First-principles data

crystal; space group; case; theory; remark; ΔE_sub [eV]
Ni7RhYMg3; R3m, No. 160; Co_Rh, substitution level 1/4; DFT-r2SCAN; doubtful; 0.97
Au2Ti; I4/mmm, No. 139; Mg_Au, substitution level 1/18; DFT-PBEsol; -; 0.83
Al7P3As4; R3m, No. 160; Ge_Al (site 2 of 7), substitution level 1/21; DFT-HSE06; doubtful: it includes the strain energy of another functional's geometry; 2.34
orthorhombic In2Ba2O5; -; Ga_In (6-fold site), substitution level 1/8; PET-MAD-S 1.6 (machine-learned potential); -; -0.17
Ag2BiInS4; Pmn21; Sn substituting for In, 1 in 4; DFT-PBEsol; -; 0.88
In3Ag; Pm-3m, No. 221; Mg_In (10-fold site), substitution level 1/18; DFT-r2SCAN; -; -0.20
BeZn4S5; I-4m2; B substituting for Zn (site 2 of 2), 1 in 20; DFT-HSE06; doubtful: it includes the strain energy of another functional's geometry; 4.21
InNi4U; F-43m, No. 216; Pb_In, substitution level 1/4; PET-OMat-S (machine-learned potential); -; 0.85
MoW4Ta; P21/m, No. 11; Zr_Ta, substitution level 1/4; DFT-HSE06; -; 0.86
AlGa3Au4La2; C222, No. 21; Zn_Au (site 2 of 3), substitution level 1/12; r²SCAN+SOC; doubtful: it includes the strain energy of another functional's geometry; 0.37
Sr2ZnAsBi; P-1, No. 2; Lu_Sr (3-fold site), substitution level 1/12; DFT-r2SCAN; -; 0.92
Zn3Cd3SSe5; P3m1, No. 156; Ga_Cd (site 3 of 3), substitution level 1/9; DFT-HSE06; doubtful: it includes the strain energy of another functional's geometry; 1.24